First-principles data

monoclinic Cs₂Ca₂TeO₆ (C2/m) by r2SCAN -> magnetic moment per atom 0.0 Bohr magnetons per atom
Cd2Pb2Sb3P (C2) by r2SCAN+rVV10 -> magnetic moment per atom 0.0 Bohr magnetons per atom